We ran rVV10 on CS2 in No. 136 (at p = 1.5 GPa) (remark: doubtful) and found that its mh* (harmonic average over directions) is 0.790 m0.

We ran HSEsol on Co2Ru3 in No. 139 (ε_[001] = -2.4%, uniaxial) (remark: doubtful) and found that its net magnetic moment μ is 1.16 Bohr magnetons per atom.